TASK predicts that H_i near the m-HfO2(001)/a-SiO2 interface (0.9 Å into the amorphous SiO2 from interface 1, bonded to 1 O at charge +1, bonded to 1 Si at charge -1) (remark: one site in one model; the same calculation in HSE06 missed its lab check) has a (+1/-1) charge transition level above the VBM of monoclinic HfO2 of 3.95 eV.
binary-encounter-Bethe (BEB) theory on Hartree-Fock orbitals with an ωB97M-V threshold gives gaseous CoCl(NH2) (name: amidochlorocobalt) (remark: not checked against measurements; Hartree-Fock's electronic state may differ from DFT's) a maximum total electron ionization cross section σ_max of 8.64 Å² and an electron ionization (EI) cross-section peak energy of 79 eV.
HSE06 on r2SCAN geometries predicts that a Ga atom (bonded to 4 O; 3.20 Å from the defect) at interstitial H (charge +1; as a hydroxyl; nearest metals In at 2.7 Å, Ga at 2.9 Å, In at 2.9 Å, Ga at 3.2 Å and Ga at 3.3 Å) in amorphous InGaZnO_x (In/Ga/Zn molar ratio 1/2/1) (remark: such values missed their lab check; a learned potential made the glass; includes a lasting rearrangement of the glass) has a ⁷¹Ga quadrupolar coupling constant C_Q of 15.6 MHz.
r2SCAN-D4//PBE0-D3(BJ) predicts that the gas-phase reaction ZrCpBr3 → ZrCpBr2 + Br (remark: not checked against measurements) has a bond dissociation enthalpy (BDE) at 298 K of 393.5 kJ mol⁻¹.
HSE06 predicts that wurtzite Al0.67Sc0.33N alloyed with Ca at 4.17% of the metal sites and O at 4.17% of the non-metal sites (stress-free, one quasi-random Al30Sc16Ca2N46O2 cell) (remark: the same calculation in r2SCAN+rVV10 missed its lab check) has an electronic dielectric constant in the basal plane of 4.72 and an electronic dielectric constant along [0001] of 4.92.
HSE06 on r2SCAN geometries gives ZnO (P63mc) with Sb on 2.78% of the Zn sites (1.2×10²¹ cm⁻³) (periodic array of neutral dopants, at the undoped r2SCAN lattice, site symmetry 3m, no spin-orbit coupling) (remark: not checked against measurements; another form is close in energy, and other methods may prefer it; one dopant per cell can't show mixed charge states) a number of free electrons donated by each dopant atom of 1.
HSE06 predicts that C on Si's site next to In on Si's site in diamond cubic Si (Fd-3m) (in its lowest form at each charge) has a relaxation volume ΔV_rel of the 0 charge state of -12.3 Å^3, a lowest (most negative or least positive) strain derivative of the formation energy among defect orientations, (001) biaxial tension, q = 0 of 62 meV/%, a biaxial strain coefficient of the defect formation energy ((001) plane, tensile positive), highest value over all orientations, charge state 0 of 111 meV/%, a strain derivative of the defect formation energy for uniaxial stress along [110] (tensile strain positive), charge state 0, minimum over defect orientations of 14 meV/% and a strain sensitivity of the defect formation energy under [110] uniaxial tensile stress, signed maximum over orientations (q = 0) of 89 meV/%.
HSE06//r2SCAN+rVV10 predicts that the reaction HF(g) → HF(surface, split or whole) on restructured a-HfO2 with F after adsorption of 5.0 HF molecules per nm² (1.20 nm² cell) (remark: not checked against measurements; a rebuilt layer, which a real surface needn't reach; one patch of a glass that a learned potential made) has a mean energy of reaction for building up this coverage from zero of -1.04 eV and a coverage-averaged reaction energy, 3.3 nm⁻² → this coverage of -0.82 eV.